Calculated properties

1. cubic Cu (copper) (space group No. 225), foreign Mo atom on the (111) crystal face, stepped (557) surface, unreconstructed, close-packed {100}-faceted steps, 12.4 Å terraces, atomic Mo adsorbed at hcp terrace sites 7.6 Å apart parallel to the step: GGA-PBEsol magnetic moment of Mo 3.4 μB
2. hexagonal Ru (ruthenium) (space group No. 194), foreign Mo atom on the (0001) crystal face, Mo replacing one edge Ru atom every 8.1 Å along the close-packed, square-faceted A step, on unreconstructed vicinal (011̄9) with alternating A and B steps an average of 10.5 Å apart: GGA-PBEsol magnetic moment of Mo 0.0 μB